DFT results

[DFT (r2SCAN)] O vacancy in the near-interface region of crystalline monoclinic HfO2(001) on amorphous SiO2, 6.2 Å into the amorphous SiO2 from interface 1, at a site bonded to 2 Si (remark: one site in one model; includes a wider rearrangement of the stack; not converged with the cell's size; the same calculation in HSE06 missed its lab check): thermodynamic transition level ε(+2/0) referenced to the valence band maximum of monoclinic HfO2 = 1.45 eV